Calculated properties

tetragonal TaTlK2Se4 (I-42m), (001)-plane biaxial strain: -1.2%; HSE06+BSE; binding energy of the lowest direct exciton: 0.478 eV; energy of the lowest bright exciton: 2.502 eV
tetragonal Ca2K3F7 (I4/mmm); HSE06+BSE; binding energy of the lowest direct exciton: 1.748 eV; energy of the lowest bright exciton: 6.427 eV; refractive index at 589 nm with excitons: 1.441
rhombohedral SiO2 (R32), at 5 GPa; HSE06+BSE; binding energy of the lowest direct exciton: 1.318 eV; refractive index at 589 nm with excitons: 1.530 [experiment: SiO2 (quartz, P3121) at ambient pressure: refractive index = 1.5442 (at 589 nm, 293 K); SiO2 (α-quartz, P3121) at ambient pressure: exciton binding energy = 0.6 eV (single crystal, approximate, absorption edge minus first exciton peak)]
monoclinic Ca2As2O7 (C2/m), lattice fixed to that of Ca2Ta2O7; G0W0+BSE; binding energy of the lowest direct exciton: 1.353 eV; energy of the lowest bright exciton: 5.078 eV; refractive index at 589 nm with excitons: 1.684
NaLi2N9 (C2/m); HSE06+BSE; binding energy of the lowest direct exciton: 3.072 eV
BeCN2 (I-4m2); HSE06+BSE; binding energy of the lowest direct exciton: 1.406 eV; refractive index at 589 nm with excitons: 1.960
orthorhombic Ti2ScKO6 (Imm2), lattice fixed to that of KScHf2O6; HSE06+BSE; binding energy of the lowest direct exciton: 0.687 eV; energy of the lowest bright exciton: 3.333 eV; refractive index at 589 nm with excitons: 2.422
Sc2SiGeO7 (Cm), -2.25% biaxial strain in the (001) plane; HSE06+BSE; binding energy of the lowest direct exciton: 1.140 eV; energy of the lowest bright exciton: 5.592 eV; refractive index at 589 nm with excitons: 1.913